First-principles data

We ran r2SCAN with HSE06 band edges on Nb3Pt/HfO2 (remark: a learned potential made the glass; doubtful) and found that its p-type SBH is 4.06 eV.
When 4H-SiC covered by Hf0.8Al0.2O1.63N0.18 is calculated with r2SCAN with hybrid band edges (remark: a learned potential made the glass), the band offset VBM(4H-SiC) − VBM(Hf0.8Al0.2O1.63N0.18) is 1.553 eV.
We ran r2SCAN with HSE06 band edges on W3Hf/Al2O3 (remark: a learned potential made the glass; doubtful) and found that its p-type SBH is 4.59 eV.
When crystalline W3V/ZrO2 is calculated with r2SCAN with HSE06 band edges (remark: a learned potential made the glass; doubtful), the p-type SBH is 3.783 eV.
When monolayer BiOCl on PdTe2 is calculated with r2SCAN+rVV10 with HSE06 band edges (remark: this method failed a lab check: a barrier's change between two contacts, against spectra), the p-type SBH is 3.424 eV.
When crystalline Nb3W/ZrO2, with 4.5 O/nm² at the interface is calculated with r2SCAN with HSE06 band edges (remark: a learned potential made the glass; doubtful), the p-type SBH is 3.958 eV.
We ran r2SCAN with HSE06 band edges on CuFe on amorphous Al2O3 (remark: a learned potential made the glass; doubtful) and found that its p-type SBH is 4.321 eV.
We ran r2SCAN with hybrid band edges on GaN covered by Al0.8Zr0.2O1.6 (remark: a learned potential made the glass) and found that its band offset VBM(GaN) − VBM(Al0.8Zr0.2O1.6) is 1.228 eV.
When largely disordered TlW/HfO2, with 2 O/nm² at the interface is calculated with r2SCAN with HSE06 band edges (remark: a learned potential made the glass; doubtful), the p-type SBH is 3.693 eV.
We ran r2SCAN with HSE06 band edges on crystalline HfTaN2/Al2O3, with 4.5 O/nm² at the interface (remark: a learned potential made the glass; doubtful) and found that its p-type SBH is 3.81 eV.
We ran r2SCAN with HSE06 band edges on largely disordered TlW/ZrO2, with 2 O/nm² at the interface (remark: a learned potential made the glass; doubtful) and found that its p-type SBH is 3.638 eV.
We ran r2SCAN with HSE06 band edges on crystalline Cu3Ta/Al2O3 (remark: a learned potential made the glass; doubtful) and found that its p-type SBH is 4.235 eV.
We ran r2SCAN with hybrid band edges on GaN covered by Ti0.8Zr0.2O2 (remark: a learned potential made the glass) and found that its band offset VBM(GaN) − VBM(Ti0.8Zr0.2O2) is 0.863 eV.
We ran r2SCAN with HSE06 band edges on crystalline HfTi/Al2O3, with 2 O/nm² at the interface (remark: a learned potential made the glass; doubtful) and found that its p-type SBH is 4.566 eV.
We ran r2SCAN with HSE06 band edges on Re3W/Al2O3 (remark: a learned potential made the glass; doubtful) and found that its p-type SBH is 4.22 eV.
When crystalline Nb3Mg/ZrO2, with 2 O/nm² at the interface is calculated with r2SCAN with HSE06 band edges (remark: a learned potential made the glass; doubtful), the p-type SBH is 4.196 eV.
When Sn3Y on amorphous HfO2 is calculated with r2SCAN with HSE06 band edges (remark: a learned potential made the glass; doubtful), the p-type SBH is 4.28 eV.
We ran r2SCAN with HSE06 band edges on Si(001) covered by Si3N2O3 (remark: this method missed its lab check) and found that its band offset VBM(Si) − VBM(Si3N2O3) is 2.57 eV and its barrier from the valence band of Si to the conduction band of Si3N2O3 is 3.01 eV.
We ran r2SCAN with hybrid band edges on GaN covered by Zn0.8Y0.2O1.1 (remark: a learned potential made the glass) and found that its band offset VBM(GaN) − VBM(Zn0.8Y0.2O1.1) is 0.605 eV.
We ran r2SCAN with hybrid band edges on 4H-SiC covered by Al0.7Nb0.3O1.8 (remark: a learned potential made the glass) and found that its band offset VBM(4H-SiC) − VBM(Al0.7Nb0.3O1.8) is 2.59 eV.
When GaN covered by Y0.7P0.3O1.8 is calculated with r2SCAN with hybrid band edges (remark: a learned potential made the glass), the band offset VBM(GaN) − VBM(Y0.7P0.3O1.8) is 1.18 eV.
We ran r2SCAN with HSE06 band edges on ScSn on amorphous HfSiO4 (remark: a learned potential made the glass; doubtful) and found that its p-type SBH is 5.018 eV.
When 4H-SiC covered by P2Zr2O9 is calculated with r2SCAN with hybrid band edges (remark: a learned potential made the glass), the band offset VBM(4H-SiC) − VBM(P2Zr2O9) is 2.586 eV.
We ran r2SCAN with HSE06 band edges on crystalline WZrN2/HfO2, with 4.5 O/nm² at the interface (remark: a learned potential made the glass; doubtful) and found that its p-type SBH is 3.524 eV.
When Ba3Ti on amorphous Al2O3 is calculated with r2SCAN with HSE06 band edges (remark: a learned potential made the glass; doubtful), the p-type SBH is 5.081 eV.
When crystalline Pd3Ru/Al2O3, with 4.5 O/nm² at the interface is calculated with r2SCAN with HSE06 band edges (remark: a learned potential made the glass; doubtful), the p-type SBH is 2.33 eV.
We ran r2SCAN with HSE06 band edges on crystalline Mo3Tc/ZrO2, with 7 O/nm² at the interface (remark: a learned potential made the glass; doubtful) and found that its p-type SBH is 3.497 eV.
When amorphous Si3N4 on GaN(0001) is calculated with r2SCAN with hybrid band edges (remark: a learned potential made the glass; this method failed its lab check), the band offset VBM(GaN) − VBM(Si3N4) is 0.37 eV and the barrier from the valence band of GaN to the conduction band of Si3N4 is 4.68 eV. In the lab, the interface of GaN with Si3N4 shows a valence band offset of 0.4 eV (Si3N4's edge is the higher, (0001) face, type II alignment, on GaN (0001), photoemission).
When HfPt/HfSiO4 is calculated with r2SCAN with HSE06 band edges (remark: a learned potential made the glass; doubtful), the p-type SBH is 4.666 eV.
We ran r2SCAN with HSE06 band edges on crystalline Ti3V/HfO2, with 2 O/nm² at the interface (remark: a learned potential made the glass; doubtful) and found that its p-type SBH is 4.379 eV.
We ran r2SCAN with hybrid band edges on amorphous Al0.9Si0.1O0.34N0.8 on 4H-SiC (remark: a learned potential made the glass) and found that its band offset VBM(4H-SiC) − VBM(Al0.9Si0.1O0.34N0.8) is 0.97 eV.
We ran r2SCAN with HSE06 band edges on largely disordered Lu/HfO2, with 2 O/nm² at the interface (remark: a learned potential made the glass; doubtful) and found that its p-type SBH is 4.57 eV.